crystal & symmetry & functional & result \\
\hline
Co$_{2}$YGeN & Cmcm & DFT (r2SCAN) & field gradient Vzz (Y) 4.18 ×10²¹ V/m²; field gradient's asymmetry (Y) 0.48; field gradient Vzz (Co) 2.42 ×10²¹ V/m²; field gradient's asymmetry (Co) 0.62; quadrupole coupling size (Co) 24.6 MHz; highest NQR line (Co) 5.06 MHz \\
Ca4ZrTa3N8 & R-3m & DFT (r2SCAN) & field gradient Vzz (Zr) 1.79 ×10²¹ V/m²; field gradient's asymmetry (Zr) 0.00; quadrupole coupling size (Zr) 7.61 MHz; highest NQR line (Zr) 2.28 MHz; field gradient Vzz (Ta) 5.24 ×10²¹ V/m²; field gradient's asymmetry (Ta) 0.22 \\
MoTl$_{2}$I$_{4}$Cl$_{2}$ & P$\bar{1}$ & r2SCAN+U+rVV10 & field gradient Vzz (Cl) 9.83 ×10²¹ V/m²; field gradient's asymmetry (Cl) 0.07; quadrupole coupling size (Cl) 19.4 MHz; highest NQR line (Cl) 9.72 MHz \\
Sc$_{3}$AsN & Cmcm & DFT (r2SCAN) & field gradient Vzz (As) -6.83 ×10²¹ V/m²; field gradient's asymmetry (As) 0.07; quadrupole coupling size (As) 51.3 MHz; highest NQR line (As) 25.7 MHz; field gradient Vzz (N) -1.39 ×10²¹ V/m²; field gradient's asymmetry (N) 0.52 \\
magnesium germanide & P4/nmm & DFT (r2SCAN) & field gradient Vzz (Ge) -3.00 ×10²¹ V/m²; field gradient's asymmetry (Ge) 0.00; quadrupole coupling size (Ge) 14.2 MHz; highest NQR line (Ge) 2.37 MHz \\
BiSr$_{2}$BaN & P4/mmm & r2SCAN+rVV10 & field gradient Vzz (Ba) -29.9 ×10²¹ V/m²; field gradient's asymmetry (Ba) 0.00; quadrupole coupling size (Ba) 171 MHz; highest NQR line (Ba) 85.4 MHz; field gradient Vzz (Sr) -20.1 ×10²¹ V/m²; field gradient's asymmetry (Sr) 0.01 \\
Zn$_{8}$AuAg$_{2}$ & C2/m & DFT (r2SCAN) & field gradient Vzz (Ag) 7.40 ×10²¹ V/m²; field gradient's asymmetry (Ag) 0.00 \\
ScSbTe$_{3}$ & Pnma & r2SCAN+rVV10 & field gradient Vzz (Sc) -1.05 ×10²¹ V/m²; field gradient's asymmetry (Sc) 0.09; quadrupole coupling size (Sc) 5.61 MHz; highest NQR line (Sc) 1.20 MHz; field gradient Vzz (Sb) -11.3 ×10²¹ V/m²; field gradient's asymmetry (Sb) 0.25 \\